With rSCAN, we obtain for a 2D slab of S2 W1 a lowest optical phonon frequency at Γ (imaginary shown as negative) of 295.9 cm⁻¹.